{"formula": "Ru(PF3)3* → Ru(PF3)2* + PF3* step on ruthenium/silicon-terminated CsCl-type RuSi(110)", "xc": "rev-vdW-DF2", "remark": "this method missed its lab check", "activation barrier from the adsorbed reactant [eV]": 0.92}
{"formula": "4H-CSi", "case": "point defect C_{i}, 4H polytype, charge 0, spin 1, about Cs symmetry, nucleus: Si with 4 C at 1.78 to 1.88 Å, 1.78 Å from the atom with the most spin, mean of 2 alike", "xc": "HSE", "remark": "the isotropic part lacks core polarization", "principal ²⁹Si hyperfine value (smallest in size) [MHz]": -38.1, "principal ²⁹Si hyperfine value (middle in size) [MHz]": -38.5, "principal ²⁹Si hyperfine value (largest in size) [MHz]": -50.2}
{"formula": "Ge on In's site beside a vacancy of Se in free-standing monolayer InSe", "xc": "HSE", "remark": "such sites, shapes and spins missed their lab check", "net spin moment (charge +2) [μB]": 1, "distance from the Ge atom to its nearest neighbour, Se (charge +2) [Å]": 2.42, "Bader charge of the Ge atom (charge +2) [e]": 0.38, "net spin moment (charge +1) [μB]": 0.0, "distance from the Ge atom to its nearest neighbour, Se (charge +1) [Å]": 2.51, "Bader charge of the Ge atom (charge +1) [e]": 0.28}
{"formula": "Al8CaCu4", "sg": "I4/mmm", "case": "after r2SCAN structural relaxation", "xc": "PBEsol + Boltzmann transport with a constant mean free path", "remark": "the same calculation in r2SCAN missed its lab check", "ordinary weak-field Hall coefficient at 295 K (negative if electron-like) (field along a) [×10⁻¹⁰ m³/C]": 5.08, "ordinary weak-field Hall coefficient at 295 K (negative if electron-like) (field along c) [×10⁻¹⁰ m³/C]": -0.350, "ordinary weak-field Hall coefficient at 295 K (negative if electron-like) (averaged over directions) [×10⁻¹⁰ m³/C]": 3.27}
{"formula": "wurtzite-structure GaN with an overall cation-site Sc fraction of 16.7% and the dopants placed only in every other basal plane", "case": "single-domain configuration, supercell of Ga40Sc8N48, σ_ij = 0 for all components", "xc": "HSE", "remark": "the same calculation in r2SCAN+rVV10 missed its lab check", "piezoelectric constant d33 [pm/V]": 4.7, "piezoelectric constant d31 [pm/V]": -2.1, "piezoelectric constant d15 [pm/V]": -3.4, "piezoelectric constant d33,f of a clamped film (along c) [pm/V]": 3.26}
{"formula": "gaseous Ag(NH3)", "case": "name: amminesilver", "xc": "ωB97X-D3(BJ)", "zero-point energy [eV]": 0.994, "lowest harmonic wavenumber [cm-1]": 178, "highest harmonic wavenumber [cm-1]": 3634}
{"formula": "regular Si-Si bond with added H near the interface of nitrided SiO2 on Si(001)", "case": "1.2 Å from interface 1 on the Si side", "xc": "r²SCAN", "remark": "one site in one model; the defect moves or rebonds away from this site; not checked against measurements", "binding energy (positive if bound) relative to a free H atom (charge 0 before and after) [eV]": 1.60}
{"formula": "C-doped Ge (Fd-3m, 2.0×10²⁰ cm⁻³, 0.463 at.% substitutional C)", "case": "periodically doped with neutral impurities, r2SCAN cell parameters from before doping, excluding SOC, CB edge read at the L point", "xc": "LAK on r²SCAN geometries", "remark": "not checked against measurements", "shift of the valence band edge on doping (aligned at the host's cores) [eV]": -0.006, "spectral weight kept by the valence band edge [%]": 99, "share of the valence band edge on C [%]": 0.4, "shift of the conduction band edge on doping (aligned at the host's cores) [eV]": -0.036, "spectral weight kept by the conduction band edge [%]": 96, "share of the conduction band edge on C [%]": 0.9}
{"formula": "aqueous cleavage of the P-O bond of PO(OH)2-OPO(OH)2 (a cluster model of phosphosilicate glass) by F⁻", "case": "3 further explicit waters, etchant at 1 mol/L, an alternative to the lowest path found, dissociative path", "xc": "LC-ωPBE-D3(BJ)/SMD//B3LYP-D4", "remark": "this method missed its lab check; rough, as a constrained structure stands in for a saddle", "Gibbs energy barrier at 25 °C (largest rise from the reactants or any minimum reached first) [kJ/mol]": 122.6}
{"formula": "gaseous ScCl3(OH2)", "case": "name: aquatrichloroscandium", "xc": "ωB97X-D3(BJ)", "shortest Sc-Cl distance (center to ligand) [Å]": 2.282, "longest Sc-Cl distance (center to ligand) [Å]": 2.298, "Sc-O distance [Å]": 2.184, "smallest Cl-Sc-Cl angle [degrees]": 117, "largest Cl-Sc-Cl angle [degrees]": 119, "smallest Cl-Sc-O angle [degrees]": 94}
{"formula": "polar orthorhombic HfO2 (space group Pca2_1) with 3.12% of the cations replaced by Y and 3.12% by Ta", "case": "no applied stress, random alloy modelled by one Hf30YTaO64 SQS, single-domain, axis convention: 1 the longest axis, 3 parallel to P on the fluorite-referenced branch", "xc": "r²SCAN+rVV10", "remark": "not checked against measurements", "piezoelectric constant d33 [pm/V]": -2.1, "piezoelectric constant d31 [pm/V]": -2.8, "piezoelectric constant d32 [pm/V]": -1.8, "piezoelectric constant d15 [pm/V]": -2.4, "piezoelectric constant d24 [pm/V]": 6.7, "piezoelectric constant d33,f of a clamped film (along c) [pm/V]": -3.56}
{"formula": "amorphous InGaZnO_x (In/Ga/Zn molar ratio 3/2/1)", "case": "In atom (neighbours O at 2.08, 2.10, 2.17, 2.18 and 2.29 Å; nearest metal In at 3.20 Å; 2.25 Å from the defect) at an O vacancy (charge +1; the missing O was bonded to 3 In and 1 Ga; nearest metals Ga at 1.8 Å, In at 2.3 Å, In at 2.6 Å, In at 2.7 Å and In at 3.7 Å)", "xc": "r²SCAN", "remark": "not checked against measurements; a learned potential made the glass; this method's Ga and In couplings were 30 to 70% too small in two measured radicals; the isotropic part lacks core polarization; this form is never the stable one in HSE06", "isotropic ¹¹⁵In hyperfine coupling [MHz]": 579, "principal ¹¹⁵In hyperfine value (smallest in size) [MHz]": 560, "principal ¹¹⁵In hyperfine value (middle in size) [MHz]": 562, "principal ¹¹⁵In hyperfine value (largest in size) [MHz]": 616}
{"formula": "hydroxylated (0001) surface of α-Al2O3 with a bridging OH density of 15.3 nm⁻²", "case": "reaction O-H* + SiH(NMe2)3 → O-SiH(NMe2)2* + HNMe2 (first ligand exchange), lateral cell area of 1.37 nm²", "xc": "r²SCAN+rVV10", "remark": "a more strongly bound state lies off this path", "zero-point correction to the activation barrier (from the adsorbed state) [eV]": 0.02, "zero-point correction to the adsorption energy before reaction [eV]": 0.03}
{"formula": "amorphous WO3 with 4.1 OH per nm² (a model of tungsten's native oxide)", "case": "MoF6 adsorbed, 1.46 nm² cell", "xc": "transition-state theory on rev-vdW-DF2//r²SCAN+rVV10", "remark": "not checked against measurements; one patch of a glass that a learned potential made", "Arrhenius activation energy of molecular desorption (250 °C) [eV]": 0.27, "log10 of the rate constant of molecular desorption in s⁻¹ (150 °C)": 12.0, "log10 of the rate constant of molecular desorption in s⁻¹ (250 °C)": 12.7, "log10 of the rate constant of molecular desorption in s⁻¹ (350 °C)": 13.1}
{"formula": "fcc Al(111) / Si-terminated fluorite CoSi2(111) junction", "case": "stack given from the bottom upwards, 7:4 matched surface cells, coherency strain up to 0.3%, azimuthal misorientation 19° between successive crystals' close-packed rows", "xc": "r²SCAN + Landauer transport", "remark": "this method missed its lab check on sharp joins of pure metals; an idealized interface", "specific resistance [fΩ m²]": 1.71, "mean electron reflection probability (incident from the lower Al) [%]": 73.1, "mean electron reflection probability (incident from the upper CoSi2) [%]": 55.0, "Landauer conductance per area [×10¹⁵ S/m²]": 0.3740}
{"formula": "GaInO4Zn", "sg": "R3m", "case": "point defect La_{In}, ordered supercell, charge state 0, 1E+20 defects/cc, isotropic average", "xc": "HSE06 (partly with r²SCAN force constants) + T-matrix and Boltzmann transport", "remark": "the same calculation in r2SCAN missed its lab check; the real, disordered material conducts heat much less well", "lattice thermal conductivity at 200 K [W/(m K)]": 37.2, "lattice thermal conductivity at 400 K [W/(m K)]": 16.1, "lattice thermal conductivity at 600 K [W/(m K)]": 10.3}
{"formula": "free sheet of graphene", "case": "etch step O3(g) → O (on 2 C) + O2 (near the surface, with no covalent bond to it) (O3 breaking its O-O bond), 1.30 nm² cell", "xc": "rev-vdW-DF2//r²SCAN+rVV10", "remark": "not checked against measurements; its electronic state is in doubt", "adsorption energy before reaction (negative if bound) [eV]": -0.40, "reaction energy (from the separated reactants to the product) [eV]": -0.47}
{"formula": "amorphous InGaZnO_x (In/Ga/Zn molar ratio 1/2/1)", "case": "O atom (bonded to 1 In and 2 Ga; 2.49 Å from the defect) at interstitial H (charge -1; as a hydroxyl; nearest metals Zn at 2.3 Å, Ga at 2.4 Å, Zn at 2.9 Å, In at 2.9 Å and Ga at 3.0 Å)", "xc": "LAK on r²SCAN geometries", "remark": "such values missed their lab check; a learned potential made the glass; metals trap two of the electrons, and in HSE06 such forms are almost never as stable as charge +1; includes a lasting rearrangement of the glass", "quadrupole coupling C_Q of ¹⁷O [MHz]": 2.93}
{"formula": "amorphous InGaZnO_x (In/Ga/Zn molar ratio 4/2/3)", "case": "Ga atom (bonded to 5 O; 3.96 Å from the defect) at an O vacancy holding one H (charge -1; as H on metal; the missing O was bonded to 3 In; nearest metals In at 1.7 Å, In at 2.1 Å, In at 2.3 Å, Ga at 3.0 Å and Zn at 3.1 Å)", "xc": "r²SCAN", "remark": "such values missed their lab check; a learned potential made the glass; it may ionize in a larger cell; metals trap two of the electrons, and in HSE06 such forms are almost never as stable as charge +1", "quadrupole coupling C_Q of ⁷¹Ga [MHz]": 10.9, "field-gradient asymmetry η": 0.63}
{"formula": "second transition state in the aqueous oxidation of the Ge-H bond of GeH(GeH3)F-H (a cluster model of germanium) by peracetic acid", "case": "3 further explicit waters, etchant at 1 mol/L, multistep oxidation; at this point: Ge-O forms, H-O forms, Ge-H breaks and O-O breaks", "xc": "ωB97M-V/SMD//B3LYP-D4", "remark": "probably too high, as this functional overestimates saddles with a long O-O bond", "Ge-H Wiberg bond order (bond to the leaving group)": 0.65, "intrinsic atomic orbital charge on the central Ge [e]": 0.77, "intrinsic atomic orbital charge on the leaving H [e]": 0.00, "Ge-O Wiberg bond order (forming bond)": 0.10}
{"formula": "diamond cubic Si", "sg": "Fd-3m", "case": "vacancy of Si next to interstitial H, in its lowest form at each charge", "xc": "HSE", "remark": "the spin is unsure; a charge isn't stable at this strain", "transition level above the valence band top at -2% biaxial strain in the (001) plane in the most favourable orientation (0/-1) [eV]": 0.954}
{"formula": "α-cristobalite SiO2(101) with 2.4 OSiMe3 and 2.4 OH per nm²", "case": "Si atom (in F3Si; bonded to 3 F, and to C of the surface) of reacted SiF4 (split into CH3F3Si (with CH3 from the slab, with no bond to the surface) and F (on Si)), coverage 0.61 per nm²", "xc": "r²SCAN on r²SCAN+rVV10 geometries", "remark": "one of several forms of this termination; other products may be lower", "Bader charge of Si (ground state) [e]": 3.12, "Bader charge of Si (with the core hole, counting its charge) [e]": 3.00, "adsorbate's gain of Bader electrons with the core hole (which overstates the charge transfer)": 0.73}
{"formula": "Ru(0001)-(2×2) with 0.25 ML of O in hcp sites", "case": "N atom (bonded to 2 H and C, and to Ru of the surface; donating an H bond to O) of intact adsorbed aniline, adsorbed at a surface density of 0.99 × 10¹⁴ per cm²", "xc": "PBEsol ΔSCF on r²SCAN+rVV10 geometries", "remark": "not checked against measurements", "core-level N 1s binding-energy shift (relative to N bonded to 2 H and C in gaseous aniline, after adding the adsorbate-free surface's work function) [eV]": -0.07}
{"formula": "single interstitial Cu atom in a-As2Se3", "case": "charge state 0, averaged over the lowest-energy site in each cell", "xc": "HSE06 on r²SCAN geometries", "remark": "not checked against measurements; a learned potential made the glass; the guest binds to a flaw of the glass in some cells", "solution energy (against a free Cu atom) [eV]": -3.00}